DFT results

Calculations on GeLaORh (P4/nmm) with r2SCAN, intrinsic part, bands filled at 300 K yield an unconventional spin Hall conductivity (r²SCAN, spin polarisation along the spin flow) of 74 ħ/e S/cm and a spin-Hall conductivity (SHC) at the r²SCAN level of 76 ħ/e S/cm.